Simulation summary

According to PBE0-D3(BJ)/SMD//B3LYP-D4 with no outer waters, the aqueous conversion of [BiCl(H2O)7]²⁺ (dodecahedral, singlet) to [BiCl(H2O)5]²⁺ (pentagonal pyramidal, singlet) (balanced with H2O(l)) (remark: not checked against measurements) has a standard free energy change ΔG° at 25 °C of 8.9 kJ/mol.

At the ωB97M-V/SMD//B3LYP-D4 with no outer waters level, the aqueous conversion of [Ti(C6H8N3O2)(OH)3] (distorted octahedral, singlet, ligand bound by 1 amine N, 1 carboxyl O and 1 ring N, protonated at ring N) to [Ti(C6H8N3O2)(OH)3(H2O)] (octahedral, singlet, ligand bound by 1 amine N and 1 carboxyl O, protonated at ring N) (balanced by liquid water; ligand, in any protonation state: L-histidinate) (remark: not checked against measurements) shows a standard free energy change ΔG° at 25 °C of 24.0 kJ/mol.

According to ωB97M-V/SMD//B3LYP-D4 with no outer waters, the aqueous conversion of [Ce(OH)(H2O)7]²⁺ (dodecahedral, doublet) to [Ce(OH)(H2O)6]²⁺ (pentagonal bipyramidal, doublet) (balanced with H2O(l)) (remark: not checked against measurements) has a standard free energy change ΔG° at 25 °C of 1.4 kJ/mol.

According to PBE0-D3(BJ)/SMD//B3LYP-D4 with no outer waters, the aqueous conversion of [Pb(H2PO4)(H2O)4]⁺ (roughly square pyramidal, singlet, ligand bound by 1 phosphoryl O, protonated at phosphoryl O ×2) to [Pb(H2PO4)(H2O)3]⁺ (seesaw, singlet, ligand bound by 1 phosphoryl O, protonated at phosphoryl O ×2) (balanced by liquid water; ligand, in any protonation state: phosphate) (remark: not checked against measurements) has a standard free energy change ΔG° at 25 °C of -2.7 kJ/mol.

At the ωB97M-V/SMD//B3LYP-D4 with 12 explicit outer waters and a learned potential's vibrations level, the aqueous conversion of [Cu(C3H2O4)(H2O)3] (square pyramidal, doublet, ligand bound by 2 carboxyl O) to [Cu(C3H2O4)(H2O)4] (octahedral, doublet, ligand bound by 2 carboxyl O) (balanced by liquid water; ligand, in any protonation state: malonate) (remark: not checked against measurements; unsure by about 10 kJ/mol) shows a standard free energy change ΔG° at 25 °C of 10.0 kJ/mol.

According to LC-ωPBE-D3(BJ)/SMD//B3LYP-D4 with no outer waters, the aqueous conversion of [MoCl2(OH)4]²⁻ (octahedral, triplet) to [MoOCl2(OH)2]²⁻ (trigonal bipyramidal, singlet) (balanced by liquid water) (remark: not checked against measurements) has a standard free energy change ΔG° at 25 °C of 25.9 kJ/mol.

According to LC-ωPBE-D3(BJ)/SMD//B3LYP-D4 with no outer waters, the aqueous conversion of [ZnF(OH)(H2O)3] (trigonal bipyramidal, singlet) to [ZnF(OH)(H2O)4] (octahedral, singlet) (balanced with H2O(l)) (remark: not checked against measurements) has a standard free energy change ΔG° at 25 °C of 18.8 kJ/mol.

According to LC-ωPBE-D3(BJ)/SMD//B3LYP-D4 with no outer waters, the aqueous conversion of [Cu(HSO4)(H2O)5]⁺ (octahedral, doublet, ligand bound by 1 sulfuryl O, protonated at sulfuryl O) to [Cu(HSO4)(H2O)4]⁺ (square pyramidal, doublet, ligand bound by 1 sulfuryl O, protonated at sulfuryl O) (balanced by liquid water; ligand, in any protonation state: sulfate) (remark: not checked against measurements) has a standard free energy change ΔG° at 25 °C of 5.1 kJ/mol.

At the LC-ωPBE-D3(BJ)/SMD//B3LYP-D4 with no outer waters level, the aqueous conversion of [Cu(N2H4)(H2O)5]²⁺ (octahedral, doublet, ligand bound by 1 amine N) to [Cu(N2H4)(H2O)4]²⁺ (square pyramidal, doublet, ligand bound by 1 amine N) (balanced by liquid water; ligand, in any protonation state: hydrazine) (remark: not checked against measurements) shows a standard free energy change ΔG° at 25 °C of -2.6 kJ/mol.

At the ωB97M-V/SMD//B3LYP-D4 with no outer waters level, the aqueous conversion of [Hg(NH3)(H2O)5]²⁺ (distorted octahedral, singlet) to [Hg(NH3)(H2O)3]²⁺ (seesaw, singlet) (balanced with H2O(l)) (remark: not checked against measurements) shows a standard free energy change ΔG° at 25 °C of -4.3 kJ/mol.

According to LC-ωPBE-D3(BJ)/SMD//B3LYP-D4 with no outer waters, the aqueous conversion of [MoO2(C4H4O5)(H2O)2] (distorted octahedral, singlet, ligand bound by 1 alcohol O and 1 carboxyl O, protonated at carboxyl O) to [MoO2(C4H5O5)(OH)(H2O)] (octahedral, singlet, ligand bound by 1 alcohol OH and 1 carboxyl O, protonated at carboxyl O and coordinated alcohol O) (balanced by liquid water; ligand, in any protonation state: L-malate) (remark: not checked against measurements) has a standard free energy change ΔG° at 25 °C of -6.0 kJ/mol.

At the r2SCAN-D4/SMD//B3LYP-D4 with no outer waters level, the aqueous conversion of [Co(NO3)(H2O)5]⁺ (octahedral, quartet, ligand bound by 1 O) to [Co(NO3)(H2O)4]⁺ (octahedral, quartet, ligand bound by 2 O) (balanced by liquid water; ligand, in any protonation state: nitrate) (remark: not checked against measurements) shows a standard free energy change ΔG° at 25 °C of 3.6 kJ/mol.

According to ωB97M-V/SMD//B3LYP-D4 with no outer waters, the aqueous conversion of [Ni(HPO4)(H2O)5] (octahedral, triplet, ligand bound by 1 phosphoryl O, protonated at phosphoryl O) to [Ni(HPO4)(H2O)4] (octahedral, triplet, ligand bound by 2 phosphoryl O, protonated at phosphoryl O) (balanced by liquid water; ligand, in any protonation state: phosphate) (remark: not checked against measurements) has a standard free energy change ΔG° at 25 °C of 12.8 kJ/mol.

According to LC-ωPBE-D3(BJ)/SMD//B3LYP-D4 with no outer waters, the aqueous conversion of [Sc(H2PO4)(H2O)5]²⁺ (octahedral, singlet, ligand bound by 1 phosphoryl O, protonated at phosphoryl O ×2) to [Sc(H2PO4)(H2O)7]²⁺ (dodecahedral, singlet, ligand bound by 1 phosphoryl O, protonated at phosphoryl O ×2) (balanced by liquid water; ligand, in any protonation state: phosphate) (remark: not checked against measurements) has a standard free energy change ΔG° at 25 °C of 34.6 kJ/mol.

At the ωB97M-V/SMD//B3LYP-D4 with 12 explicit outer waters and a learned potential's vibrations level, the aqueous conversion of [RuO2(OH)(H2O)2]⁺ (trigonal bipyramidal, singlet) to [RuO2(OH)(H2O)2]⁺ (trigonal bipyramidal, triplet) (remark: not checked against measurements; unsure by about 10 kJ/mol; a closed shell was kept, though an open one is lower) shows a standard free energy change ΔG° at 25 °C of 1.0 kJ/mol.

According to PBE0-D3(BJ)/SMD//B3LYP-D4 with no outer waters, the aqueous conversion of [Zr(C2H5NO2)(OH)2(H2O)4]²⁺ (distorted dodecahedral, singlet, ligand bound by 2 carboxyl O, protonated at amine N) to [Zr(C2H5NO2)(OH)2(H2O)5]²⁺ (dodecahedral, singlet, ligand bound by 1 carboxyl O, protonated at amine N) (balanced by liquid water; ligand, in any protonation state: glycinate) (remark: not checked against measurements) has a standard free energy change ΔG° at 25 °C of 14.0 kJ/mol.

At the r2SCAN-D4/SMD//B3LYP-D4 with no outer waters level, the aqueous conversion of [Hf(C3H4O3)(OH)2(H2O)3] (pentagonal bipyramidal, singlet, ligand bound by 1 alcohol O and 1 carboxyl O) to [Hf(C3H4O3)(OH)2(H2O)2] (octahedral, singlet, ligand bound by 1 alcohol O and 1 carboxyl O) (balanced by liquid water; ligand, in any protonation state: L-lactate) (remark: not checked against measurements) shows a standard free energy change ΔG° at 25 °C of -14.2 kJ/mol.

At the PBE0-D3(BJ)/SMD//B3LYP-D4 with no outer waters level, the aqueous conversion of [Cu(H2PO4)(H2O)5]⁺ (octahedral, doublet, ligand bound by 1 phosphoryl O, protonated at phosphoryl O ×2) to [Cu(H2PO4)(H2O)3]⁺ (square planar, doublet, ligand bound by 1 phosphoryl O, protonated at phosphoryl O ×2) (balanced by liquid water; ligand, in any protonation state: phosphate) (remark: not checked against measurements) shows a standard free energy change ΔG° at 25 °C of 6.1 kJ/mol.

At the ωB97M-V/SMD//B3LYP-D4 with no outer waters level, the aqueous conversion of [FeF(OH)(H2O)4]⁺ (octahedral, sextet) to [FeF(OH)(H2O)3]⁺ (trigonal bipyramidal, sextet) (balanced with H2O(l)) (remark: not checked against measurements) shows a standard free energy change ΔG° at 25 °C of 20.8 kJ/mol.

At the LC-ωPBE-D3(BJ)/SMD//B3LYP-D4 with no outer waters level, the aqueous conversion of [Co(C4H4O4)(H2O)5] (octahedral, quartet, ligand bound by 1 carboxyl O) to [Co(C4H4O4)(H2O)4] (octahedral, quartet, ligand bound by 2 carboxyl O) (balanced by liquid water; ligand, in any protonation state: succinate) (remark: not checked against measurements) shows a standard free energy change ΔG° at 25 °C of 6.8 kJ/mol.

At the LC-ωPBE-D3(BJ)/SMD//B3LYP-D4 with no outer waters level, the aqueous conversion of [Ta(C2H3O2)(OH)4(H2O)] (octahedral, singlet, ligand bound by 1 carboxyl O) to [Ta(C2H3O2)(OH)4] (octahedral, singlet, ligand bound by 2 carboxyl O) (balanced by liquid water; ligand, in any protonation state: acetate) (remark: not checked against measurements) shows a standard free energy change ΔG° at 25 °C of 6.6 kJ/mol.

At the LC-ωPBE-D3(BJ)/SMD//B3LYP-D4 with no outer waters level, the [AlF(OH)(H2O)4]⁺(aq) → [AlF(OH)(H2O)3]⁺(aq) step (octahedral → TBP, both in the singlet state) (balanced with H2O(l)) (remark: not checked against measurements) shows a standard free energy change ΔG° at 25 °C of 8.1 kJ/mol.

According to LC-ωPBE-D3(BJ)/SMD//B3LYP-D4 with no outer waters, the aqueous conversion of [Co(NH3)(OH)(H2O)4]²⁺ (octahedral, singlet) to [Co(NH3)(OH)(H2O)4]²⁺ (octahedral, quintet) (remark: not checked against measurements) has a standard free energy change ΔG° at 25 °C of 25.7 kJ/mol.

At the r2SCAN-D4/SMD//B3LYP-D4 with no outer waters level, the aqueous conversion of [Ti(C3H2O4)(OH)3(H2O)]⁻ (distorted octahedral, singlet, ligand bound by 2 carboxyl O) to [TiO(C3H2O4)(OH)(H2O)]⁻ (square pyramidal, singlet, ligand bound by 2 carboxyl O) (balanced by liquid water; ligand, in any protonation state: malonate) (remark: not checked against measurements) shows a standard free energy change ΔG° at 25 °C of 9.8 kJ/mol.

According to LC-ωPBE-D3(BJ)/SMD//B3LYP-D4 with no outer waters, the aqueous conversion of [La(C2H4O7P2)(H2O)5]⁻ (distorted dodecahedral, singlet, ligand bound by 3 phosphoryl O, protonated at alcohol O) to [La(C2H4O7P2)(H2O)4]⁻ (pentagonal bipyramidal, singlet, ligand bound by 3 phosphoryl O, protonated at alcohol O) (balanced by liquid water; ligand, in any protonation state: 1-hydroxyethane-1,1-diphosphonate) (remark: not checked against measurements) has a standard free energy change ΔG° at 25 °C of -11.8 kJ/mol.

According to r2SCAN-D4/SMD//B3LYP-D4 with no outer waters, the aqueous conversion of [Pb(SO4)(H2O)3] (distorted seesaw, singlet, ligand bound by 1 sulfuryl O) to [Pb(SO4)(H2O)2] (trigonal pyramidal, singlet, ligand bound by 1 sulfuryl O) (balanced by liquid water; ligand, in any protonation state: sulfate) (remark: not checked against measurements) has a standard free energy change ΔG° at 25 °C of 0.4 kJ/mol.

At the PBE0-D3(BJ)/SMD//B3LYP-D4 with no outer waters level, the aqueous conversion of [Sr(C2H3O2)(H2O)8]⁺ (capped square antiprismatic, singlet, ligand bound by 1 carboxyl O) to [Sr(C2H3O2)(H2O)7]⁺ (dodecahedral, singlet, ligand bound by 1 carboxyl O) (balanced by liquid water; ligand, in any protonation state: acetate) (remark: not checked against measurements) shows a standard free energy change ΔG° at 25 °C of -8.5 kJ/mol.

According to r2SCAN-D4/SMD//B3LYP-D4 with no outer waters, the aqueous conversion of [AsO2(C2H3O2)(OH)]⁻ (distorted tetrahedral, singlet, ligand bound by 1 carboxyl O) to [AsO(C2H3O2)(OH)3]⁻ (trigonal bipyramidal, singlet, ligand bound by 1 carboxyl O) (balanced by liquid water; ligand, in any protonation state: acetate) (remark: not checked against measurements) has a standard free energy change ΔG° at 25 °C of 1.2 kJ/mol.

According to PBE0-D3(BJ)/SMD//B3LYP-D4 with no outer waters, the aqueous conversion of [PbF(H2O)3]⁺ (distorted seesaw, singlet) to [PbF(H2O)5]⁺ (pentagonal pyramidal, singlet) (balanced with H2O(l)) (remark: not checked against measurements) has a standard free energy change ΔG° at 25 °C of 19.2 kJ/mol.

At the PBE0-D3(BJ)/SMD//B3LYP-D4 with no outer waters level, the aqueous conversion of [NbO(C2H4NO2)(OH)2(H2O)] (distorted octahedral, singlet, ligand bound by 1 amine N and 1 carboxyl O) to [NbO(C2H5NO2)(OH)3(H2O)] (octahedral, singlet, ligand bound by 1 carboxyl O, protonated at amine N) (balanced by liquid water; ligand, in any protonation state: glycinate) (remark: not checked against measurements) shows a standard free energy change ΔG° at 25 °C of 22.8 kJ/mol.

At the r2SCAN-D4/SMD//B3LYP-D4 with no outer waters level, the aqueous conversion of [Cu(C2H8N2)(OH)] (distorted T-shaped, singlet, ligand bound by 2 amine N) to [Cu(C2H8N2)(OH)] (linear, singlet, ligand bound by 1 amine N) (ligand, in any protonation state: ethylenediamine) (remark: not checked against measurements) shows a standard free energy change ΔG° at 25 °C of 0.6 kJ/mol.

According to ωB97M-V/SMD//B3LYP-D4 with no outer waters, the aqueous conversion of [Si(C3H2O4)(C3H3O4)(OH)(H2O)2] (octahedral, singlet, ligand bound by 3 carboxyl O, protonated at carboxyl O) to [Si(C3H3O4)2(OH)2] (tetrahedral, singlet, ligand bound by 2 carboxyl O, protonated at carboxyl O ×2) (balanced by liquid water; ligand, in any protonation state: malonate) (remark: not checked against measurements) has a standard free energy change ΔG° at 25 °C of -18.7 kJ/mol.